DFT results

Q: What does DD-PBE0 on HSE06 geometries give for the carbon–beryllium complex (CB–BeB) in h-boron nitride (space group P63/mmc) (at the measured lattice, charge -1, spin 1/2, about Cs symmetry, nucleus: N with 1 C at 1.40 Å and 2 B at 1.44 to 1.46 Å, 1.4 Å from the atom with the most spin)?
A: The a_iso(¹⁴N) is -7.34 MHz, the ¹⁴N dipolar HFCC A_dip (A∥ = A_iso + 2A_dip) is 0.63 MHz, the ¹⁴N quadrupole coupling constant e²qQ/h is 1.95 MHz and the integrated spin magnetization in the atom's Voronoi volume is 0.017 electrons.

Q: What does HSE give for Ge on Al's site next to Ge on Al's site in wurtzite AlN (space group P63mc) (charge -1, spin 1/2, about Cs symmetry, nucleus: N with 3 Al at 1.86 to 1.89 Å and 1 Ge at 2.03 Å, 4.34 Å from the atom with the most spin, mean of 2 alike) (remark: this charge is never the stable one)?
A: The a_iso(¹⁴N) is 18.9 MHz, the ¹⁴N dipolar HFCC A_dip (A∥ = A_iso + 2A_dip) is 1.85 MHz, the ¹⁴N quadrupole coupling constant e²qQ/h is 1.18 MHz, the asymmetry parameter η is 0.10, the integrated spin magnetization in the atom's Voronoi volume is 0.041 electrons and the spin-up minus spin-down s occupation in the atom's PAW sphere is 0.006 electrons.